Compound	System	Theory	Ground-state Bader charge of Pb [e]
CdTe	lead at the cadmium position (PbCd), charge +2, atom: Pb with 4 Te at 2.92 Å, part of the defect	r2SCAN meta-GGA	0.66